hexagonal N6 Ta5 (space group #193), interstitial F, most stable site, F next to 6 N and 2 Ta
functional: r2SCAN meta-GGA
remark: the real crystal is probably full of vacancies, unlike this ideal one
closest F-N contact: 2.12 Å
closest F-Ta contact: 2.21 Å
distance from F to the nearest ideal N lattice site: 1.75 Å